DFT results

| formula | space group | method | result |
|---|---|---|---|
| AuPd₆Fe₃ | P2₁/m | DFT-r2SCAN | site-resolved magnetic moment (Au) 0.04 Bohr magnetons |
| NbGe | Cmcm | DFT-r2SCAN | average volume per atom 17.3 Å³ per atom |